At the DFT-r2SCAN level, Ir$_4$SiGe [Pmc2$_1$, No. 26] (1 + 1 superlattice) shows a mean distance from Ge to its 7 nearest neighbours of 2.536 Å.